Computed values

interstitial hydrogen in amorphous indium niobium oxide (In:Nb = 5:1), Fermi level at the conduction band minimum, against ½H2 / DFT-HSE06 (remark: a learned potential made the glass; not checked against measurements; single trapped electrons weren't searched, and may be lower in hybrids; some of its traps are shallow in r2SCAN, and may ionise in a larger cell) / site-to-site standard deviation of the formation energy in charge state -1: 0.38 eV